Simulation summary

[r2SCAN with HSE06 band edges] Ca2VO4Cl (Pbcm), point defect Cl(O), Wyck. 8e, frac. coords [0.46, 0.23, 0.62]: PL band width W(300 K) for hole capture by the 0 state = 0.69 eV
[r2SCAN with HSE06 band edges] scandium(III) molybdate (Pbcn), vanadium on the Sc site (remark: further charges may be stable): PL band width W(300 K) for hole capture by the 0 state = 0.66 eV
[r2SCAN with HSE06 band edges] strontium tungsten oxide (P4/nbm), point defect O(i) (remark: further charges may be stable): FWHM at 300 K of the luminescence from electron capture by a centre of charge -1 = 0.80 eV
[r2SCAN with HSE06 band edges] La2O2(O2) (C2/m), point defect Cl(O), Wyckoff position 4i (0.43, 0, 0.57): FWHM at 300 K of the luminescence from electron capture by a centre of charge 0 = 0.71 eV
[DD-RSH-CAM] cubic diamond (carbon), point defect Na(i) (remark: further charges may be stable): PL band width W(300 K) for hole capture by the 0 state = 0.71 eV
[r2SCAN with HSE06 band edges] Bi3Ga5O12 (Ia-3d), point defect N(O): FWHM at 300 K of the luminescence from electron capture by a centre of charge 0 = 0.55 eV
[r2SCAN with HSE06 band edges] La3AlO6 (Cmc21), Fe on Al's site: PL band width W(300 K) for hole capture by the -1 state = 0.69 eV
[r2SCAN with HSE06 band edges] scheelite-type strontium chromate(VI), point defect F(O) (remark: further charges may be stable): PL band width W(300 K) for hole capture by the 0 state = 0.67 eV